Compound	Case	Method	Remark	E_t − E_v (+1/0), a-Al₂O₃ [eV]
O-vacancy defect near the interface of an amorphous Al₂O₃ film on amorphous SiO₂	interface 1, depth 2.1 Å into a-Al₂O₃, 3 aluminum neighbors	HISS	one site in one model; a metastable level in HSE06; the same calculation in HSE06 missed its lab check	4.20